Crystal	Space group	Method	Remark	Energy of formation [eV per atom]	expt.
monoclinic Cs2CaCd2Te4	No. 12	DFT-PBEsol	-	-1.0	-
orthorhombic NbRu2CN2	No. 38	DFT-PBEsol	-	-0.1	-
cubic MgTiCu4	No. 216	PET-MAD-S 1.6 (machine-learned potential)	-	-0.1	-
Heusler MnRu2Sb	-	DFT-PBEsol	-	-0.1	-
tetragonal Zr2Pt2AlSb	No. 122	DFT-r2SCAN	-	-1.2	-
monoclinic Ag2Na3H5	No. 12	DFT-r2SCAN	-	0.1	-
orthorhombic NbVWSi6	No. 42	DFT-r2SCAN	-	-0.4	-
Li2HgSe2	I4/mmm	DFT-PBEsol	-	-0.7	-
tetragonal Mg3Zr4Al	No. 123	mBEEF	-	0.0	-
orthorhombic NiAu5	No. 65	DFT-r2SCAN	-	0.1	-
rhombohedral ScAs3Se6	No. 160	r²SCAN+D3(BJ)	-	-0.6	-
TiVPd2Si4	P4/mmm	DFT-HSE06	-	-0.5	-
rhombohedral RbPt2Se3	No. 166	SCAN	doubtful: it includes the strain energy of another functional's geometry	-0.8	-
trigonal BaLaSi2Ge2	No. 164	DFT-r2SCAN	-	-0.6	-
trigonal Cd2HgZnSe4	No. 156	DFT-PBEsol	-	-0.5	-
hexagonal ScNiAl	No. 194	DFT (LDA)	doubtful: it includes the strain energy of another functional's geometry	-0.6	-
tetragonal Zr3Si	No. 139	DFT-HSE06	doubtful: it includes the strain energy of another functional's geometry	-0.3	Zr3Si (P42/n): formation enthalpy = -52 kcal/mol (single crystal, 298.15 K)
hexagonal TaTi2N3	No. 186	DFT-HSE06	doubtful: it includes the strain energy of another functional's geometry	-1.2	-
orthorhombic Pt3GeSi2	No. 21	OFR2	doubtful	-0.4	-
Zr6CSb	R-3	MACE-MPA-0 (machine-learned potential)	-	-0.4	-
cubic LiTiRhPb	No. 216	PET-OMAD-S+D3(BJ) (machine-learned potential)	-	-0.5	-
stannite-type Cu2CdSnTe4	-	MACE-MPA-0 (machine-learned potential)	-	-0.2	-
monoclinic SrCa5Se6	No. 12	MS-B86bl	-	-2.1	-
trigonal Sc3In2GaN6	No. 156	PET-MAD-S 1.6 (machine-learned potential)	-	-1.1	-
orthorhombic GaAl3Sb3As	No. 25	DFT (LDA)	-	-0.2	-
TaAu	Cmme	r²SCAN+SOC	-	-0.1	-
orthorhombic Al2PBi	No. 26	PET-OMAD-S (machine-learned potential)	-	-0.2	-
trigonal Ca2BaTe3	No. 164	PET-OMAD-S (machine-learned potential)	-	-1.7	-
alpha-quartz SiO2	-	DFT (LDA)	-	-3.1	formation enthalpy = -910.94 kJ/mol (alpha quartz)
cubic Zn4SnGeO8	No. 216	DFT-PBEsol	-	-1.5	-
LaY3Pd4O10	Pm	DFT-PBEsol	-	-2.3	-
tetragonal Ba2RuRhGe2	No. 115	PBEsol+SOC	doubtful: it includes the strain energy of another functional's geometry	-0.6	-